Computed values

TiVO$_{3}$ (space group R3c); PBEsol (remark: not the ground state); largest spin moment on one atom: 1.028 μB
perovskite potassium trifluoronickelate (space group Pm$\bar{3}$m); r2SCAN; largest spin moment on one atom: 1.702 μB; vs lab value: ordered moment = 2.2 μB (cubic, for Ni, 4.2 K)
H$_{4}$CoO$_{2}$F$_{2}$ (space group C2/m); vdW-DF; largest spin moment on one atom: 2.685 μB
Rb$_{2}$NiBr$_{5}$ (space group I4mm); PBE0-1/3; largest spin moment on one atom: 1.332 μB